- CuAlSnSe$_4$ in Imma, No. 74: DFT (LDA) (remark: doubtful: it includes the strain energy of another functional's geometry) ΔE$_f$ -0.51 eV atom⁻¹
- Ga$_7$NAs$_6$ in R3m, No. 160: PET-OMat-S (machine-learned potential) ΔE$_f$ -0.22 eV atom⁻¹
- TaSiC$_2$ in R3m, No. 160: rev-vdW-DF2 ΔE$_f$ 0.36 eV atom⁻¹
- PtSe2Te2V in P-3m1: r2SCAN+rVV10 ΔE$_f$ -0.44 eV atom⁻¹
- TiRhCoPb in F-43m, No. 216: SevenNet-0 (machine-learned potential) (remark: not the ground state) ΔE$_f$ -0.25 eV atom⁻¹
- Nb$_2$GeSe$_2$ in R-3m, No. 166: vdW-DF2 (remark: doubtful: it includes the strain energy of another functional's geometry) ΔE$_f$ -0.39 eV atom⁻¹
- BaRu$_2$SbP in I4mm, No. 107: DFT-PBEsol ΔE$_f$ -0.70 eV atom⁻¹
- SrTiB$_4$ in P6/mmm, No. 191: DFT-HSE06 (remark: doubtful: it includes the strain energy of another functional's geometry) ΔE$_f$ -0.45 eV atom⁻¹
- V2N in P42/mnm: mBEEF ΔE$_f$ -0.92 eV atom⁻¹; vs experiment: V2N (P-31m): formation enthalpy -264.5 kJ/mol (298 K)
- Ti$_2$Nb$_2$WRu$_3$ in I4mm, No. 107: r2SCAN+rVV10 (remark: doubtful: it includes the strain energy of another functional's geometry) ΔE$_f$ -0.43 eV atom⁻¹
- Sn$_3$STe$_2$ in Cm, No. 8: DFT-HSE06 ΔE$_f$ -0.29 eV atom⁻¹
- Zn$_2$PbTe$_4$ in I-42m, No. 121: DFT (LDA) ΔE$_f$ -0.12 eV atom⁻¹
- Hf2TaWCr8 in P-4m2: DFT-r2SCAN ΔE$_f$ 0.12 eV atom⁻¹
- Nb$_7$Mo in I4/mmm, No. 139: DFT-HSE06 ΔE$_f$ -0.03 eV atom⁻¹
- TiCo$_4$Cu in F-43m, No. 216: DFT-PBEsol ΔE$_f$ -0.11 eV atom⁻¹
- MgSnZnSe3 in P3m1: rMS-RPBEl ΔE$_f$ -0.58 eV atom⁻¹